Simulation summary

formula & symmetry & system & theory & result \\
\hline
PtAuInBi & No. 156 & - & r²SCAN & volume 22.9 Å^3/atom \\
BaNd$_{2}$BeO$_{5}$ & No. 140 & temperature: 300 & r²SCAN & c-axis κ$_{lat}$ at 300 K from first-principles Boltzmann transport (r²SCAN) 6.00 W/m·K \\
TiGe$_{3}$O$_{8}$ & No. 47 & - & HSE06 & volume 9.6 Å^3/atom \\
langbeinite-type Rb$_{2}$Ni$_{2}$(SO$_{4}$)$_{3}$ & - & - & r2SCAN+U & formation energy per atom -1.75 eV atom⁻¹ \\